- In5GaAl2Sb8 (Imm2): GGA-PBEsol (remark: doubtful: it includes the strain energy of another functional's geometry) ΔH_mix relative to Ga3AlSb4 (Amm2) and In3AlSb4 (Amm2) 2.410 meV per atom